Computed values

r2SCAN+rVV10 predicts that K adatom on free-standing graphene with a tetravacancy (one C and its three nearest neighbours removed) (where the adatom comes to rest) has a Bader effective charge of K, positive for electron loss of 0.89 e, a Hirshfeld magnetic moment of K of 0.00 Bohr magnetons, a spin moment of the whole cell (N↑ − N↓) of 0 Bohr magnetons and a shortest K-C distance of 3.01 Å.